Simulation summary

[HSE06 (partly with r2SCAN force constants) + T-matrix and Boltzmann transport] GaN (gallium nitride), La at the Ga position, neutral, defect concentration 1 × 10²⁰ cm⁻³ (remark: the same calculation in r2SCAN missed its lab check; from a small supercell, whose images affect the defect strongly): average phonon-defect scattering rate at 1 THz due to force-constant changes only = 0.27 ns⁻¹, average phonon-defect scattering rate at 1.5 THz due to force-constant changes only = 1.6 ns⁻¹, average phonon-defect scattering rate at 2 THz due to force-constant changes only = 6.9 ns⁻¹, average phonon-defect scattering rate at 3 THz due to force-constant changes only = 130 ns⁻¹, average phonon-defect scattering rate at 4 THz due to force-constant changes only = 93 ns⁻¹, average phonon-defect scattering rate at 6 THz due to force-constant changes only = 39 ns⁻¹
[r2SCAN-D4//ωB97X-D3(BJ)] the gas-phase reaction Hf(CH3)2Cp2 + Si(OH)2(OSiH3)2 → Hf(OSi(OH)(OSiH3)2)(CH3)Cp2 + CH4, second reactant: a molecular model of a geminal silanol; surface modeled: silica (remark: not checked against measurements): enthalpy change of the reaction at 298 K = -207.6 kJ mol⁻¹
[PBE0-D3(BJ)/SMD//B3LYP-D4 with no outer waters] aqueous conversion of [Zn(C2H4O7P2)(H2O)3]²⁻ (distorted trigonal bipyramidal, singlet, ligand bound by 2 phosphoryl O, protonated at alcohol O) to [Zn(C2H5O7P2)(OH)(H2O)2]²⁻ (tetrahedral, singlet, ligand bound by 1 phosphoryl O, protonated at alcohol O and phosphoryl O), balanced by liquid water; ligand, in any protonation state: 1-hydroxyethane-1,1-diphosphonate (remark: not checked against measurements): ΔG° at 25 °C = 3.3 kJ mol⁻¹
[DD-PBE0 on r2SCAN geometries] amorphous SiOₓ (x = 1.75) containing one interstitial Zn atom, charge state q = 0, lowest-energy site per supercell, averaged over supercells (remark: not checked against measurements; the glass is a bond-switching model): solution energy relative to a free Zn atom = 0.08 eV
[RPBE] α-molybdenum disilicide, Be at the Mo position (remark: not checked against measurements): lowest principal value of the force dipole tensor (positive when it dilates the crystal) = -4.8 eV, intermediate principal elastic dipole component (sign convention: positive = expansive) = 0.6 eV, largest principal value of the elastic dipole tensor (positive for lattice expansion) = 0.6 eV
[transition-state theory on HSE06-D3(BJ)//r2SCAN+rVV10] amorphous TiO2 with 4.1 OH per nm², reaction O-H* + Ti(NMe2)4 → O-Ti(NMe2)3* + HNMe2 (Ti(NMe2)4 = tetrakis(dimethylamido)titanium) at a full inhibitor layer of bis(dimethylamino)dimethylsilane (bound by SiMe2(NMe2)2 + H* → SiC4H12N* + C2H7N; 2.0 per nm²), 1.46 nm² cell, gas at 10 Pa (remark: not checked against measurements; one patch of a glass that a learned potential made; with estimated vibrations): Arrhenius activation energy of the reaction from the adsorbed state at 250 °C = 0.63 eV, log10(k/s⁻¹) from the adsorbed state at 250 °C = 2.8, log10 of the rate constant of the reverse reaction in s⁻¹ at 250 °C = 10.6, log10 of the reactive sticking probability at 250 °C = -7.6
[r2SCAN molecular dynamics] Al2O3, recoiling Al atom, corundum structure, bonded to 6 O, 190-atom cell at 0 K, kicked about 3° off [11-20], 29° from pointing at a bonded neighbour, on a line that passes 0.2 Å from the Al atom 4.8 Å ahead: greatest distance of the primary recoil atom from its original site for an initial kinetic energy of 11.9 eV = 1.11 Å, greatest distance of the primary recoil atom from its original site for an initial kinetic energy of 17.2 eV = 1.70 Å, greatest distance of the primary recoil atom from its original site for an initial kinetic energy of 20.6 eV = 1.85 Å, greatest distance of the primary recoil atom from its original site for an initial kinetic energy of 24.8 eV = 1.98 Å, greatest distance of the primary recoil atom from its original site for an initial kinetic energy of 29.7 eV = 2.11 Å, greatest distance of the primary recoil atom from its original site for an initial kinetic energy of 35.7 eV = 2.24 Å
[B2GP-PLYP-D3(BJ)//ωB97X-D3(BJ)] the gas-phase dissociative electron attachment e⁻ + CrI3 → CrI2 + I⁻ (remark: not checked against measurements; spin-contaminated): thermochemical onset at 0 K = -1.13 eV